1. amorphous Al2O3 with 7.2 OH per nm², reaction SnCl4 → SnCl3* + Cl*, 1.11 nm² cell, gas at 10 Pa: transition-state theory on r2SCAN+rVV10 (remark: this method missed its lab check on sticking probabilities; one patch of a glass that a learned potential made; other bonds change too; the product can fall back, so it assumes a further step that takes 1 s; the slab has a lower form; with estimated vibrations) log10 of the net rate per site in s⁻¹, ignoring competing reactions (150 °C) -5.9, log10 of the net rate per site in s⁻¹, ignoring competing reactions (250 °C) -5.2, log10 of the net rate per site in s⁻¹, ignoring competing reactions (350 °C) -6.1, log10 of the net rate per site in s⁻¹, ignoring competing reactions (450 °C) -7.3
2. TiN(111), with a full layer of O in the places of the next N, and H on one O in three, carrying the product of O-H* + MoO2Cl2 → O-MoO2Cl* + HCl, reaction MoO2Cl* + H2 → MoHO2* + HCl, 0.93 nm² cell, gas at 10 Pa: transition-state theory on optB88-vdW//r2SCAN+rVV10 (remark: not checked against measurements; a structure isn't fully relaxed; includes a surface proton's move; with estimated vibrations) log10 of the net rate per site in s⁻¹, ignoring competing reactions (150 °C) -17.1, log10 of the net rate per site in s⁻¹, ignoring competing reactions (250 °C) -13.3, log10 of the net rate per site in s⁻¹, ignoring competing reactions (350 °C) -10.7, log10 of the net rate per site in s⁻¹, ignoring competing reactions (450 °C) -8.8